Computed values

Compound, Symmetry, Method, Result
BaNiO2, "Cmcm, orthorhombic", r2SCAN+U, electron DOS mass mde 1.8 m₀; effective density of states in the conduction band at 300 K 5.9e+19 per cm³; energy difference between the first and second conduction bands 0.04 eV; effective mass of holes 1.7 m₀; hole DOS effective mass 3.2 m₀; Nv at 300 K 1.4e+20 per cm³
spinel manganese gallium oxide, -, r2SCAN+U, electron DOS mass mde 0.29 m₀; effective density of states in the conduction band at 300 K 4e+18 per cm³; ΔE to next CB (same spin) 2.70 eV; effective mass of holes 4.7 m₀; hole DOS effective mass 21 m₀; Nv at 300 K 2.5e+21 per cm³
scheelite-type lithium yttrium double molybdate, "I-4, tetragonal", r²SCAN, electron DOS mass mde 4.0 m₀; effective density of states in the conduction band at 300 K 2e+20 per cm³; energy difference between the first and second conduction bands 0.28 eV; effective mass of holes 3.2 m₀; hole DOS effective mass 6.8 m₀; Nv at 300 K 4.4e+20 per cm³
Rb6AlP3, "P2_1/m, monoclinic", r2SCAN+rVV10, electron DOS mass mde 0.28 m₀; effective density of states in the conduction band at 300 K 3.8e+18 per cm³; energy difference between the first and second conduction bands 0.75 eV; effective mass of holes 2.0 m₀; hole DOS effective mass 1.9 m₀; Nv at 300 K 6.3e+19 per cm³
Hg2SnF6, P-1, r2SCAN+rVV10, electron DOS mass mde 0.66 m₀; effective density of states in the conduction band at 300 K 1.4e+19 per cm³; energy difference between the first and second conduction bands 2.90 eV; effective mass of holes 4.1 m₀; hole DOS effective mass 7.5 m₀; Nv at 300 K 5.1e+20 per cm³
Ca7Ge2NbN9, "P2_1/m, monoclinic", r²SCAN, electron DOS mass mde 1.1 m₀; effective density of states in the conduction band at 300 K 2.8e+19 per cm³; energy difference between the first and second conduction bands 0.18 eV; effective mass of holes 1.7 m₀; hole DOS effective mass 3.6 m₀; Nv at 300 K 1.7e+20 per cm³
SrCaMn(PO4)2, "P-1, triclinic", r2SCAN+U, electron DOS mass mde 0.55 m₀; effective density of states in the conduction band at 300 K 1e+19 per cm³; ΔE to next CB (same spin) 0.49 eV; hole DOS effective mass 15 m₀; Nv at 300 K 1.5e+21 per cm³; splitting between the top valence band and the next same-spin band 0.02 eV
Cs2TlIrI6, "Fm-3m, cubic", r2SCAN+rVV10, electron DOS mass mde 3.5 m₀; effective density of states in the conduction band at 300 K 1.6e+20 per cm³; energy difference between the first and second conduction bands 0.00 eV; effective mass of holes 2.7 m₀; hole DOS effective mass 11 m₀; Nv at 300 K 8.7e+20 per cm³